Task: estimate the HSEsol result for an iodine-for-selenium substitution (site 1 of 3) in a sheet of As2Se3 (16.7% I substitution) (remark: doubtful).
Answer: ionization energy 4.50 eV

Task: estimate the r²SCAN+D3(BJ) result for a 2D sheet of HfZr2TiSe8 (P2/m, monoclinic) (thickness 1 layer).
Answer: ionization energy 5.78 eV

Task: estimate the r²SCAN result for a 2D sheet of MoS2.
Answer: ionization energy 6.09 eV

Task: estimate the r²SCAN result for the (10-10) surface of wurtzite CdTe (P63mc) (15.9 Å film).
Answer: ionization energy 5.54 eV
Measurements on CdTe (F-43m) find an ionisation energy of 5.9 eV (photoemission threshold).

Q: What does HSE06@PBE give for a (100) surface slab of ZrO2 (≈8-Å-thick layer)?
A: The ionization energy is 8.53 eV.

Task: estimate the PBE+D3(BJ) result for the (11-20) surface of MgZn2O3 (P3m1) (9.8 Å film).
Answer: ionization energy 5.63 eV

Q: What does GGA-PBE give for the (100) surface of CsAuO (Cmcm) (5.8 Å film)?
A: The ionization energy is 2.65 eV.

Q: What does PBE+D3(BJ) give for a sheet of BiSbTe3 (R3m) (2 layers) (remark: doubtful)?
A: The ionization energy is 4.83 eV.

Q: What does AM05 give for the SnGeO4(100) surface (I-4m2, tetragonal) (7.8-Å-thick slab)?
A: The ionization energy is 6.47 eV.

Q: What does PBEsol+U give for the (001) surface plane of karrooite (MgTi2O5) (15.0-Å-thick slab)?
A: The ionization energy is 5.80 eV.

Task: estimate the r²SCAN+rVV10 result for a 2D sheet of PbBr2 (Cmce, orthorhombic) (thickness 1 layer).
Answer: ionization energy 7.33 eV

Task: estimate the GGA-PBE result for the GeSiO4(100) surface (Pmn2_1, orthorhombic) (8.4-Å-thick slab).
Answer: ionization energy 6.86 eV

Q: What does revTPSS give for the α-NaS(10-10) surface (P-62m, hexagonal) (17.7-Å-thick slab)?
A: The ionization energy is 3.82 eV.

Q: What does HSE06@PBE give for the (100) surface of KAlF4 (I-4m2) (14.6 Å film)?
A: The ionization energy is 10.76 eV.

Q: What does r²SCAN+D4 give for a 2D sheet of Ga2TeSe (R3m, rhombohedral) (2-layer) (remark: doubtful)?
A: The ionization energy is 4.99 eV.

Q: What does RPBE give for the 4H-Ge(0001) surface (P6_3/mmc, hexagonal) (13.3-Å-thick slab passivated with hydrogen)?
A: The ionization energy is 4.40 eV.